First-principles data

With DFT (r2SCAN), we obtain for Li4PdHfO6 (lithium palladium hafnium oxide) [C2] an effective hole mass along a direction tilted 4° from the normal to the a–b plane of 2.5 m₀, an effective mass of holes at 4° to the a-axis of 4.0 m₀ and a b-axis hole effective mass of 6.4 m₀.